Computed values

formula  symmetry  case  method  remark  surface formation energy [J/m²]
(001) FeSeS surface  P213  13.8 Å film  r²SCAN+rVV10  -  1.31
VPtB  Cmcm  (100) surface, 9.3 Å film  HSE06  doubtful: it includes the strain energy of another functional's geometry  2.99
(100) SrAgCu surface  I-4m2  4.3 Å film  HISS  doubtful: it includes the strain energy of another functional's geometry  0.72
(110) MgFe4Rh5 surface  P4/mmm  8.4 Å film  MACE-MPA-0 (machine-learned potential)  -  1.77